DFT results

formula  symmetry  system  method  result
Zn₃BeTe₄  I-42m  temperature: 300  Boltzmann equation in r2SCAN+rVV10  mean lattice thermal conductivity in r2SCAN with dispersion forces at 300 K 15.83 W/(m K); lattice thermal conductivity in its worst direction at 300 K by the Boltzmann equation in r2SCAN 15.14 W/(m K); ratio of the best direction's lattice thermal conductivity to the worst's at 300 K by the Boltzmann equation in r2SCAN 1.07; mean width of the phonons, as a share of their frequency, at 300 K by the Boltzmann equation in r2SCAN 0.70 %; share of the lattice thermal conductivity that is tunnelling between modes at 300 K by the Boltzmann equation in r2SCAN 1.00 %
ScW2  Fd-3m  spin-orbit: if heavy  Ziman's formula (on r2SCAN's electron-phonon coupling, with PBEsol's spin-orbit correction)  rise of the phonon-limited resistivity with temperature at 300 K in r2SCAN, with any correction for spin-orbit coupling 0.359 % per K
mawsonite (Cu₆Fe₂SnS₈)  -  -  r2SCAN meta-GGA  energy of formation -0.4 eV/atom
CuGeAsS  R3m  -  r2SCAN meta-GGA  net moment 0.0 μB/atom
Y₄BiTe₃  R-3m  -  r2SCAN+D4  net moment 0.0 μB/atom
Fe2Co4GaSi  R-3m  -  r2SCAN meta-GGA  shear modulus 117 GPa; Young's modulus 298 GPa
PrInO3  Pnma  (121) surface  r2SCAN meta-GGA  surface energy 1.2 J/m2
Sc2HfSe4  Cmmm  (201) surface  r2SCAN meta-GGA  work function 3.6 eV